DFT results

compound  space group  system  functional  remark  result  observed
LiInSi₂O₆ pyroxene  -  (001)-oriented surface, slab thickness = 5.1 Å  DFT (r2SCAN)  -  ⟨d_NN⟩ 1.679 Å; extent of the slab's atomic coordinates along the surface normal 5.186 Å; smallest interatomic separation 1.571 Å  -
Sc₃Te₄  C2/m, monoclinic  -  PET-MAD-S 1.6 (machine-learned potential)  without LO-TO splitting  highest optical phonon frequency at Γ 249 cm^-1  -
FeN4  P-1  -  PBEsol+DMFT  -  long-time d-shell moment in the paramagnet (maximum over sites) 0.263 μB; largest instantaneous d-electron local moment 1.334 μB; quasiparticle mass enhancement 1.465  -
SrCa3Ag2Pd2  P-4m2  -  hybrid DFT (HSE06)  -  computed electronic band gap 0.00 eV  -
RuAgCu₂  P3m1, trigonal  -  DFT (PBEsol)  doubtful  net magnetization 0.07 μB per atom  -
HfTiMoCu  P4mm  (110) surface, 4.6 Å film  r2SCAN+SOC  -  E_surf 2.04 J m⁻²  -
cinnabar-type CdTe  P3₁21, trigonal  -  hybrid DFT (HSE06)  -  computed largest eigenvalue gap in the neighborhood of the Fermi level 0.869 eV; computed occupied-unoccupied gap 0.869 eV  CdTe (phase not stated): band gap = 1.5 eV (bulk crystal)
Fe3Ni7  C2/m  -  DFT (r2SCAN)  -  lattice parameter a 12.76 Å; unit-cell parameter b 3.534 Å; c-axis length 4.964 Å; theoretical density 8.781 g cm⁻³; ⟨d_NN⟩ 2.463 Å; β (conventional cell) 102.1 degrees  -
Ni₆Zn₂C  Fm3̄m, cubic  -  OFR2  -  DOS near E_F (about ±0.4 eV) 0.501 states/eV per atom  -
La₃NPSb  P2₁/m, monoclinic  -  SevenNet-l3i5 (machine-learned potential)  -  bulk modulus K 52 GPa  -
ordered InTe₀.₅Se₀.₅  R3̄m, rhombohedral  sulfur on the selenium site, substituted fraction x = 1/7  mBEEF  doubtful: it includes the strain energy of another functional's geometry  energy of substitution 0.07 eV  -
ordered ZnS₀.₅Se₀.₅  Pmc2₁, orthorhombic  neutral selenium vacancy (site 2 of 2), 32-atom host supercell  hybrid DFT (HSE06)  -  computed largest eigenvalue gap in the neighborhood of the Fermi level 2.425 eV; computed occupied-unoccupied gap 2.425 eV  -
InAl₆N₇  Imm2, orthorhombic  magnesium on the aluminum site (site 2 of 3), 16.7% Mg doping  DFT-LDA  doubtful: the moment doesn't fit the electron count, so bands are partly filled on this k-mesh  net spin magnetization integrated over the cell 0.829 μB; largest atomic spin magnetic moment 0.443 μB  -
ordered Cd₀.₂Zn₀.₈S₀.₆Te₀.₄  Imm2, orthorhombic  -  DFT (PBEsol)  -  lowest zone-centre optic mode frequency (negative when imaginary) 35.78 cm^-1  -
Sn₂Ge₃C  Cm, monoclinic  neutral interstitial carbon, 30-atom host supercell  DFT (r2SCAN)  -  maximum atomic displacement in the host lattice 0.678 Å  -
Lu₂TiO₅  Cmcm, orthorhombic  (001)-oriented surface, slab thickness = 10.3 Å  hybrid DFT (HSE06)  -  computed lowest direct bandgap 4.522 eV  -